Simulation summary

Pt2ScSn2V in Pmn21, No. 31 by DFT-r2SCAN -> elastic constant (C11) 200 GPa, elastic constant (C12) 80.3 GPa, elastic constant (C13) 90.6 GPa, elastic constant (C22) 195 GPa, elastic constant (C23) 92.9 GPa, elastic constant (C33) 187 GPa
Cl3ErO12 in P63/m, No. 176 by DFT-r2SCAN -> electron effective mass 1.20 electron masses
tetragonal perovskite NbO3Sr in I4/mcm, No. 140 by DFT-r2SCAN -> permittivity at 633 nm (ε1) -1.4, permittivity at 633 nm (ε2) 0.44
CmHCl2 in R3m, No. 160 by r2SCAN+rVV10 -> electrons per atom (filled shells, Cm 6d) 1.8, electrons per atom (filled shells, Cm 5f) 7.1, band centre from the valence band top (filled shells, Cm 5f) -1.68 eV, electrons per atom (filled shells, H 1s) 1.1, band centre from the valence band top (filled shells, H 1s) -2.14 eV, electrons per atom (filled shells, Cl 3p) 5.3